Simulation summary

vdW-DF-C09 run on Ag3Au2Mg2Pd5 (space group Cm, No. 8) (remark: doubtful: it includes the strain energy of another functional's geometry) finished: E_mix (ref. Mg2Pd5Au5 and Mg2Pd5Ag5, both C2/m) = -13.37 meV/atom